Calculations on Ti6SnSb [Pm-3] with DFT (r2SCAN) yield an electric field gradient Vzz at Ti of 1.26 ×10²¹ V/m², a Ti quadrupolar asymmetry parameter ηQ of 0.63, an abs(CQ) for Ti of 7.52 MHz, a highest zero-field quadrupole resonance frequency of the Ti nuclei of 1.54 MHz, an electric field gradient Vzz at Sn of 0.00 ×10²¹ V/m² and an electric field gradient Vzz at Sb of 0.00 ×10²¹ V/m².
Calculations on C17H12BrClN2O [P-1] with r2SCAN+rVV10 yield an electric field gradient Vzz at O of -18.3 ×10²¹ V/m², an O quadrupolar asymmetry parameter ηQ of 0.28, an abs(CQ) for O of 11.3 MHz, a highest zero-field quadrupole resonance frequency of the O nuclei of 3.35 MHz, an electric field gradient Vzz at Br of 73.1 ×10²¹ V/m² and a Br quadrupolar asymmetry parameter ηQ of 0.09.
With r2SCAN+rVV10, we obtain for BaSrZn2 [R3m] a shear elastic modulus of 7.4 GPa, an elastic modulus of 19.4 GPa, a negative ratio of transverse to axial strain of 0.30, a mass per unit volume of 4.06 g/cm³, a K of 15.2 GPa and an elastic anisotropy index Aᵁ of 2.1.
Calculations on Li3LaBi2S6 [C2/m] with DFT (r2SCAN) yield a ΔEf of -1.27 eV/atom.